crystal & space group & case & method & remark & result \\
\hline
rutile stannic oxide & - & Au_Sn, spin state with total moment 0 μB for defect charge +1 and 1 μB for defect charge 0 & HSE06 & - & transition level ε(1+/0) measured from the VBM 1.88 eV; transition level ε(1+/0) measured down from the CBM 0.98 eV \\
wet-chemical oxidation of the Si-H bond in a Si(SiH3)3-H cluster representing silicon by aqueous HO2⁻ & - & alternative path (not the lowest found) via multi-step oxidation, 6 extra explicit waters, 1 M etchant & PBE0-D3(BJ)/SMD//B3LYP-D4 & this method missed its lab check & Gibbs free energy of activation ΔG‡ at 25 °C for the greatest climb from the reactants or any previously reached minimum 87.7 kJ mol⁻¹ \\
reaction HI* → H* + I* on Ru(0001) precovered with 3.1 Me-amd per nm² & - & 1.59 nm² cell, Me-amd: N,N'-dimethylacetamidinate & harmonic transition-state theory on r2SCAN+rVV10//rev-vdW-DF2 & the same calculation in rev-vdW-DF2 missed its lab check on clean surfaces' barriers; any barrier to entering the layer is left out; the saddle is mainly another motion than the bond's breaking & log10 γ (reaction probability per gas-phase collision with the surface, no blocking by the layer, 300 °C) -0.3 \\
TiSi2 (titanium disilicide) & Cmcm & P_i, lowest-energy site, P referenced to gas-phase P2 & r2SCAN+rVV10 on rescaled r2SCAN geometries & not checked against measurements; the lowest interstitial has a host atom off its site, which may take a high barrier to reach; in the undisturbed crystal it would dissolve less, bind to vacancies more strongly and perhaps move faster & energy of solution ΔE_sol (ZPE not included) 3.35 eV; zero-point-corrected dissolution energy (zero-point term from r²SCAN) 3.38 eV \\
a Ga dangling bond (backed by two As and one O) near the interface of Al2O3 on cation-terminated In0.5Ga0.5As(001) & - & 0.5 Å into the In0.5Ga0.5As from interface 2, the lower cation-terminated (001) face of In0.5Ga0.5As against Al2O3, total charge 0, reaction: Ga• + H2S → Ga-SH + H & r2SCAN+rVV10 & one path at one site in one model; the released atom ends up bonded, not free; the end is hardly a minimum; not checked against measurements & backward barrier 0.02 eV; reaction energy (negative = exothermic) 0.88 eV \\
aqueous cleavage of the Si-O bond of Si(OH)2-O in the ring Si(OH)2O(SiH2O)2 (a cluster model of strained SiO2) by F⁻ with NH4⁺ & - & 1 M pre-complexed etchant, +3 explicit H2O, associative route & ωB97M-V/SMD//B3LYP-D4 & this method missed its lab check; the change with temperature is unreliable & Gibbs free energy of activation ΔG‡ at 80 °C for the greatest climb from the reactants or any previously reached minimum 57.7 kJ mol⁻¹; lg(k/s⁻¹) per bond from Eyring theory at 80 °C and c(preassociated etchant) = 1 mol/L 4.3 \\
NiSi & Pnma & randomly placed S atoms on Si sites, 12.0 per 100 lattice sites, or 24% of the Si sites, atoms at rest, averaged over directions & LDA + Kubo-Greenwood on PBEsol geometries & - & ρ_res 97.4 μΩ·cm; ratio of residual resistivity ρ0 to defect content 8.1 μΩ cm per % of sites \\
cubic boron nitride & - & Cr_i, uncharged & PBEsol & from a small supercell, whose images affect the defect strongly & nearest-neighbor Cr–B distance 1.79 angstrom; d(Cr–B) for the 2nd–3rd nearest B atoms 1.81 angstrom; 4th shortest Cr–B interatomic distance 1.83 angstrom; Cr–N distance to the 2 nearest N neighbors 1.94 angstrom; separation between chromium and its 3rd closest neighbouring nitrogen atom 1.95 angstrom; Cr–N distance (4th to 5th nearest N atoms) 1.97 angstrom \\
α-aluminium oxide & - & (Hf_Al + Hf_Al) complex, charge +1, spin 1/2, about D3 symmetry, nucleus: O with 4 Al at 1.81 to 1.98 Å, 4.49 Å from the atom with the most spin, mean of 6 alike & r2SCAN on HSE06 geometries & in a test radical the isotropic part was over 25% off the all-electron value & ¹⁷O isotropic hyperfine coupling constant -1.29 MHz; ¹⁷O dipolar hyperfine coupling T (A∥ = a_iso + 2T) -0.27 MHz \\
m-zirconium oxide & - & (N_O + Nb_Zr) complex, charge -1, spin 1/2, on the O site with 4 Zr at a mean 2.21 Å, about C1 symmetry, nucleus: O with 1 Nb at 2.03 Å and 2 Zr at 2.08 to 2.14 Å, 2.03 Å from the atom with the most spin & r2SCAN on HSE06 geometries & - & CQ(¹⁷O) -1.39 MHz; local spin population from Voronoi analysis 0.028 electrons \\
Al(CH3CH(CH2)CH3)2Cl* → Al(CH3CH(CH2)CH3)2* + Cl* on the Al/Cu-terminated η2-CuAl(001) surface (axis setting b < c < a) & - & - & harmonic transition-state theory on r2SCAN+rVV10//rev-vdW-DF2 & the same calculation in rev-vdW-DF2 missed its lab check on barriers & log10 of the forward rate constant in s⁻¹ at 200 °C 6.8; log10 of the forward rate constant in s⁻¹ at 300 °C 7.9; log10 of the forward rate constant in s⁻¹ at 400 °C 8.7; base-10 logarithm of the per-site reverse rate constant in s⁻¹ at 300 °C and unit coverages 9.6; log10 of the reactive sticking coefficient at 300 °C 0.0 \\
HfZrO4 (HZO) & Pc & Sc_Hf, polar orthorhombic phase, Hf and Zr in alternate (001) planes, charge +1, spin 1, about C1 symmetry, nucleus: O with 1 Hf at 2.03 Å, 1 Sc at 2.14 Å and 1 Zr at 2.15 Å, 2.65 Å from the atom with the most spin & HSE06 & a lower, rearranged state exists & p-projected spin magnetization within the atom's PAW sphere 0.065 electrons \\
(NH2 + H)/AlN(10-10) at a coverage of one NH2 on each surface Al and one H on each surface N & - & reaction N-H* + N-Ti(NH2)3* → (N)2Ti(NH2)2* + NH3 (condensation; following N-H* + TiCl4 → N-TiCl3* + HCl and then N-TiCl3* + NH3 → N-TiCl2(NH2)* + HCl and then N-TiCl2(NH2)* + NH3 → N-TiCl(NH2)2* + HCl and then N-TiCl(NH2)2* + NH3 → N-Ti(NH2)3* + HCl; the grafted Ti is bonded to one NH and one NH2 of the surface), slab area 0.93 nm² per cell & rev-vdW-DF2//r2SCAN+rVV10 & not checked against measurements; the path ends above the lowest product, and the step's own rise may be far lower & overall barrier height including desorption, max(Ej − Ei) over all states i and later states j 0.75 eV \\
GaN (gallium(III) nitride) & - & (Al_Ga + B_Ga) complex, charge +1, spin 1/2, about Cs symmetry, nucleus: Ga with 4 N at 1.93 to 1.95 Å, 1.94 Å from the atom with the most spin, mean of 2 alike & PBEsol on HSE06 geometries & - & CQ(⁶⁹Ga) 11.0 MHz; local spin population from Voronoi analysis -0.002 electrons \\
AlH(CH3)2* → Al(CH3)2* + H* on Al/Ni-terminated NiAl(110) with 3.7 Cp/nm² preadsorbed & - & cell cross-section 1.64 nm^2 & r2SCAN+rVV10//rev-vdW-DF2 & this method puts whole depositions too far uphill; the layer rearranges into a higher form than its reference, and a lower one may exist; an adsorbed state may be short-lived & reaction energy for separately adsorbed reactants and products 0.10 eV \\
reaction Co(Me-amd)2* → Co(CH3NC(CH3)NCH2)(Me-amd)* + H* on Co/Si-terminated CoSi(100) precovered with 10.2 H per nm² & - & 1.56 nm² cell, Me-amd: N,N'-dimethylacetamidinate & harmonic transition-state theory on r2SCAN+rVV10//rev-vdW-DF2 & the same calculation in rev-vdW-DF2 missed its lab check on clean surfaces' barriers; the energy of spin polarization is rev-vdW-DF2's; the barrier may be far too high, as the path may not begin at the reactant's lowest pose; the slab's lower magnetic state isn't used; may be too fast, as any rise to the separated fragments isn't counted; may be bound too weakly, as this method favours another spin & log10 of the forward rate constant in s⁻¹ at 200 °C -5.7; log10 of the forward rate constant in s⁻¹ at 300 °C -2.5; log10 of the forward rate constant in s⁻¹ at 400 °C -0.2 \\
Ti2N (dititanium nitride) & P42/mnm & interstitial bromine diffusion & PBEsol on rescaled r2SCAN geometries & not checked against measurements; the small cell strains the saddle, raising its energy & diffusion barrier along [001] without ZPE correction 0.10 eV; migration energy Em along [001] including r2SCAN ZPE 0.09 eV \\
IrAl intermetallic & Pm-3m & cleavage along the (111) plane & r2SCAN & this method missed its lab check; r2SCAN probably overstates the clean faces' magnetism; leaves out plastic flow and lattice trapping & K_Ic (Griffith) 1.33 MPa m^0.5 \\
hydroxyl-covered wurtzite-type ZnO(0001) bearing 5.6 bridge-bonded OH groups per square nanometer & - & C atom (bonded to O and Mo; one of 5 alike) of intact adsorbed Mo(CO)6, adsorbed at an areal density of 0.92/nm² & HSE06 ΔSCF on r2SCAN+rVV10 geometries & not checked against measurements; the slab has an unscreened polarization field; a bond of the surface opens & C 1s binding energy shift referenced to the C bonded to O and Mo in gas-phase hexacarbonylmolybdenum -3.62 eV \\
4H-silicon carbide & - & (B_C + P_C) complex, 4H polytype, charge state 0, at the C site with 4 Si neighbors at 1.89 Å and the C site with 4 Si neighbors at 1.88–1.90 Å & r2SCAN & such values missed their lab check; the frozen core may make Si's shifts 10 to 20% too large & Si 2p binding energy shift relative to defect-free bulk in the initial-state approximation (single atom 1.3 Å from the defect centre) -0.65 eV; initial-state chemical shift of the Si 2p binding energy with respect to the defect-free host, averaged over 2 atoms located 2.5 Å from the center of the defect -0.68 eV; initial-state chemical shift of the Si 2p binding energy with respect to the defect-free host, averaged over 2 atoms located 2.6 Å from the center of the defect 0.08 eV; Si 2p binding energy shift relative to defect-free bulk in the initial-state approximation (single atom 3.3 Å from the defect centre) -0.73 eV; Si 2p binding energy shift relative to defect-free bulk in the initial-state approximation (single atom 3.5 Å from the defect centre) 0.07 eV; Si 2p binding energy shift relative to defect-free bulk in the initial-state approximation (single atom 4.5 Å from the defect centre) -0.07 eV \\
amorphous Ga-Zn oxide (Ga:Zn = 1:1) & - & O atom (neighbours Ga at 1.83 Å (which has 4 O), Ga at 1.90 Å (4 O), Ga at 1.93 Å (5 O)), defect-free, quenched sample 7, 1 eV broadening, energy scale calibrated to ZnO's measured peak & r2SCAN with a full core hole & such values missed their lab check; a learned potential made the glass & O K-edge absorption threshold (taken at a cross-section of 0.25 Mb) 533.00 eV; E_centroid (O K-edge XAS, 528–548 eV) 538.70 eV; location of the 1st of 3 maxima in the O K-edge absorption cross-section 534.5 eV; O K-edge absorption peak energy (2nd of 3 peaks) 536.5 eV; oxygen K-edge NEXAFS peak position (3rd peak out of 3) 539.2 eV \\
the gas-phase reaction ZnCl(Me-amd) → ZnCl + Me-amd & - & Me-amd: N,N'-dimethylacetamidinato & a collision-limit estimate on CCSD(T)//PBE0-D3(BJ) & not checked against measurements; the program warned about an electronic state & common logarithm of an upper bound on the high-pressure-limit rate constant in s⁻¹ at 200 °C -23.9; common logarithm of an upper bound on the high-pressure-limit rate constant in s⁻¹ at 300 °C -16.4; common logarithm of an upper bound on the high-pressure-limit rate constant in s⁻¹ at 400 °C -11.1 \\
single Sn atom adsorbed at a close-packed step of Ir(100) & - & - & r2SCAN+rVV10 & this method missed its lab check on metal adatoms & adsorption energy at the base of the step, with respect to an isolated atom (negative means binding) -6.154 eV \\
lutetium-doped Hf0.5Zr0.5O2 in the polar Pca2_1 phase, Lu on 6.25% of cation sites with compensating V_O on 1.56% of O sites & - & (111) thin film, in-plane biaxial strain -2%, one Hf15Zr15Lu2O63 quasirandom supercell, homogeneous ferroelectric switching along the polar/spacer layer-exchange path & r2SCAN+rVV10 & not checked against measurements & activation barrier for ferroelectric switching 46.2 meV per formula unit; energy of the polarization-reversed state with respect to the starting state, for a fixed dopant arrangement 17.0 meV per formula unit; Ps = ΔP/2 along the c axis 53.5 μC/cm2; spontaneous polarisation normal to the film surface, Ps,⊥ 31.9 μC/cm2 \\